r2SCAN run on NaCl-type ytterbium monophosphide finished: absorption cross section per particle volume (C_abs/V) for a small sphere immersed in water, 400 to 700 nm = 23 μm²/μm³, absorption cross section per particle volume (C_abs/V) for a small sphere immersed in water, 700 to 1350 nm = 15 μm²/μm³
r2SCAN run on vanadium manganese antimonide VMnSb in F-43m finished: absorption cross section per particle volume (C_abs/V) for a small sphere immersed in water, 400 to 700 nm = 11 μm²/μm³, absorption cross section per particle volume (C_abs/V) for a small sphere immersed in water, 700 to 1350 nm = 6.4 μm²/μm³
r2SCAN run on ScZrGa4 intermetallic in Immm finished: absorption cross section per particle volume (C_abs/V) for a small sphere immersed in water, 400 to 700 nm = 11 μm²/μm³, absorption cross section per particle volume (C_abs/V) for a small sphere immersed in water, 700 to 1350 nm = 5.2 μm²/μm³
r2SCAN run on LaAuAl4 intermetallic in Cmcm finished: absorption cross section per particle volume (C_abs/V) for a small sphere immersed in water, 400 to 700 nm = 12 μm²/μm³, absorption cross section per particle volume (C_abs/V) for a small sphere immersed in water, 700 to 1350 nm = 4.2 μm²/μm³